Calculations on HfSSe (Se-Hf-S upward) on HfSe2, AbC CaB stacked heterobilayer (sites labeled bottom to top, uppercase for anions and lowercase for cations, strained to the same lattice parameter) with DFT (LDA) (remark: not checked against measurements; rough, as the gap is nearly or fully closed) yield a bilayer energy minus that of the AbC AbC stacking sequence of 88.04 meV per unit cell, a perpendicular distance between facing atomic planes of neighbouring layers of 3.520 Å and an electrostatic potential difference (vacuum above minus vacuum below) of 75.8 mV.
Calculations on the PtSSe/SnS2 heterobilayer, PtSSe top layer (Se-Pt-S from below) offset by 5/6 of the cell's long diagonal from AbC CaB stacking (upper-case anion and lower-case cation sites, lettered from below, strained to a common lattice, AbC AbC located at 1/3) with r²SCAN+rVV10 (remark: not checked against measurements) yield a bilayer energy minus that of the AbC AbC stacking sequence of 45.45 meV per unit cell, a perpendicular distance between facing atomic planes of neighbouring layers of 3.516 Å and an electrostatic potential difference (vacuum above minus vacuum below) of -769.6 mV.